First-principles data

TASK run on K2FeSe2 (Ibam, No. 72) finished: largest on-site spin moment = 3.526 μB